At the HSEsol+SOC level, cubic RhPSe (space group P213) (remark: without LO-TO splitting) shows a top optical phonon of 418 cm⁻¹.

At the PBEsol level, Cd2La3In (space group P4/mmm) (remark: without LO-TO splitting) shows a top optical phonon of 105 cm⁻¹.

According to PBEsol, rhombohedral LaIrH6 (space group R-3m) (under biaxial strain of +1.2% in the (11-20) plane) (remark: without LO-TO splitting) has a top optical phonon of 2077 cm⁻¹.

According to PET-OMat-S (machine-learned potential), tetragonal ordered CdS0.2Se0.8 (space group I-4) (remark: without LO-TO splitting) has a top optical phonon of 245 cm⁻¹.